Calculated properties

gaseous H2NO, name: aminoxyl radical | ωB97X-D3(BJ) | internuclear separation R(N–O) 1.270 Å | N–H distance (center to ligand) 1.014 Å | angle H-N-H 119 ° | θ_H-N-O 119 °
transition state of the gas-phase oxygen transfer RhCl3 + N2O → RhOCl3 + N2, singlet path | ωB97X-D3(BJ) | length of the breaking N–O bond 1.65 Å | N-O Mayer bond order (breaking bond) 0.45 | forming Rh–O bond length 1.85 Å | Mayer bond order of the developing rhodium–oxygen bond 0.93
transition state of the gas-phase oxygen transfer Ru(PhEt) + N2O → RuO(PhEt) + N2, triplet path, step 2 of 2; PhEt: ethylbenzene | ωB97X-D3(BJ) | nitrogen–oxygen distance for the bond that the reaction cleaves 1.55 Å | Mayer bond order of the N–O bond broken in the reaction 0.76 | r_Ru–O (bond formed during the reaction) 1.98 Å | bond order (Mayer) of the Ru–O bond formed on going from reactants to products 0.65
transition state of the gas-phase oxygen transfer Ir(MeCp) + N2O → IrO(MeCp) + N2, triplet path | ωB97X-D3(BJ) | length of the breaking N–O bond 1.52 Å | N-O Mayer bond order (breaking bond) 0.80 | forming Ir–O bond length 1.99 Å | Mayer bond order of the developing iridium–oxygen bond 0.75